{"compound": "aluminum nitride (AlN)", "system": "Si_{N} center, net spin 2 μB at charge +3 and 3 μB at charge +2", "method": "r2SCAN meta-GGA", "remark": "one charge is never the lowest (negative U); the spin is unsure; a lower electronic state was found; one vibration describes it poorly; such values missed their lab check", "Huang–Rhys S of the final charge state +3 after a vertical transition at the geometry of charge state +2": 23, "energy of the effective phonon mode at charge +3, 1D configuration coordinate for the +3/+2 transition [meV]": 51, "Huang–Rhys S of the final charge state +2 after a vertical transition at the geometry of charge state +3": 40, "energy of the effective phonon mode at charge +2, 1D configuration coordinate for the +3/+2 transition [meV]": 54, "full width at half maximum of the emission band at 0 K for electron capture at charge +3 [eV]": 0.43}
{"compound": "silicon (Si)", "system": "Niᵢ-N_{Si} pair, charge +1, Cs symmetry, local vibrational mode: the only one found about its light atoms", "method": "r2SCAN meta-GGA", "remark": "the structure may be metastable in r2SCAN; further local modes may be missing", "proportion of the vibrational mode's kinetic energy localised on the nitrogen of the defect": 0.84, "kinetic energy distribution (KED) fraction for one silicon atom 1.88 Å from the defect's nitrogen": 0.07, "kinetic energy distribution (KED) fraction for one nickel atom 1.93 Å from the defect's nitrogen": 0.04, "kinetic energy distribution (KED) fraction for one silicon atom 1.93 Å from the defect's nitrogen": 0.02, "angular deviation from ⟨111⟩ of the motion of the nitrogen atom in the defect [deg]": 1}
{"compound": "amorphous Ga-Zn oxide (Ga:Zn = 1:1)", "system": "Ga atom (neighbours O at 1.81, 1.86, 1.89, 2.06 and 2.13 Å; nearest metal Ga at 2.78 Å; 2.4 Å from the defect) at interstitial H (charge +1; as a hydroxyl; nearest metals Ga at 2.4 Å, Ga at 2.4 Å, Ga at 2.9 Å, Ga at 3.1 Å and Ga at 3.7 Å)", "method": "r2SCAN meta-GGA", "remark": "not checked against measurements; a learned potential made the glass; without the cell's charged background, about 0.2 eV higher per unit of positive charge; with the core hole its sign may differ", "initial-state ΔBE(Ga 1s) vs. the Ga mean in the defect-free film [eV]": 0.10, "initial-state chemical shift of the Ga 1s XPS binding energy from the same atom's defect-free value [eV]": 0.42}
{"compound": "CH₃C(O)₂N(a) → CH₃C(O)N(a) + O(a) on the Cu(111) facet", "method": "RPBE//rev-vdW-DF2", "transition-state energy relative to the adsorbed reactant [eV]": 0.10}